compound, system, theory, strain-induced change in total energy [meV per atom], shear stress component [GPa]
FeB-type YNi, +1.12% shear deformation between [010] and [001], SevenNet-0 (machine-learned potential), 0.130, 0.183